Simulation summary

Crystal	Symmetry	System	Theory	Remark	Basal-plane Drude plasma energy ħω_p [eV]
tetragonal CoMo2	I4/mcm	in the Ta2Co lattice	PBEsol	doubtful	3.477